According to PET-OMat-S (machine-learned potential), SrBaAsCl (space group R3m) has an elastic constant C44 of 12.06 GPa, a Poisson's ratio (Hill average) of 0.270, a longitudinal speed of sound in a polycrystal of 3.327 km/s, a transverse speed of sound in a polycrystal of 1.867 km/s and an elastic Debye temperature of 189.3 K.

At the PET-MAD-S 1.6 (machine-learned potential) level, Mg3TaRh4 (space group R-3m) shows an elastic constant C44 of 75.18 GPa, a Poisson's ratio (Hill average) of 0.261, a longitudinal speed of sound in a polycrystal of 5.197 km/s, a transverse speed of sound in a polycrystal of 2.954 km/s and an elastic Debye temperature of 396.7 K.

According to PET-OMAD-S (machine-learned potential), Li2MgHgAs2 (space group P-4m2) has an elastic constant C44 of 31.82 GPa, a Poisson's ratio (Hill average) of 0.258, a longitudinal speed of sound in a polycrystal of 4.088 km/s, a transverse speed of sound in a polycrystal of 2.334 km/s and an elastic Debye temperature of 284.8 K.

At the EAM (force field) level, Ti2AgAl3 (space group R-3m) (remark: doubtful: it relaxed to a cell whose proportions differ from the given one's by over 8%) shows an elastic constant C44 of 29.22 GPa, a Poisson's ratio (Hill average) of 0.352, a longitudinal speed of sound in a polycrystal of 5.134 km/s, a transverse speed of sound in a polycrystal of 2.455 km/s and an elastic Debye temperature of 316.1 K.